Q: What does MS2 give for NaRhSe$_2$ (P$\bar{3}$m1)?
A: The m$_e$* is 0.32 m_e.

Q: What does DD-r2SCANH give for SnGeSe4 (I-4)?
A: The computed min. direct gap is 2.705 eV.

Task: estimate the r2SCAN+rVV10 result for W$_2$Mo$_2$Te$_7$Se (Pm).
Answer: mean atomic volume 25.2 Å3/atom

Q: What does HSE12s give for zirconium monosulfide (P4/nmm) (+1.6% biaxial strain parallel to (110), zero out-of-plane strain)?
A: The average DOS within approximately ±0.2 eV of the Fermi level is 0.581 states/eV per atom.

Q: What does r²SCAN give for Cu3Au-type ScIr$_3$?
A: The stiffness matrix element C44 is 178.1 GPa, the ν$_{VRH}$ is 0.302, the v$_L$ (polycrystal) is 5.002 km s⁻¹, the v$_t$ (polycrystal) is 2.664 km s⁻¹ and the Debye temperature Θ$_D$ from the average sound velocity is 358.2 K.

Task: estimate the mBEEF result for La$_2$Al$_2$Te (R$\bar{3}$m).
Answer: mean atomic volume 28.8 Å3/atom

Task: estimate the r²SCAN result for Y$_3$Rh$_2$Ag (P4/mmm) (remark: doubtful).
Answer: average DOS within approximately ±0.2 eV of the Fermi level 0.707 states/eV per atom

Q: What does HSE give for MgCd$_3$TeS$_3$ (Cm)?
A: The volumetric mass density is 4.501 g cm⁻³, the average nearest-neighbour interatomic distance is 2.535 Å, the a-axis length is 8.516 Å, the unit-cell parameter b is 8.493 Å, the unit-cell edge length c is 7.314 Å and the conventional unit cell angle β is 125.3 degrees.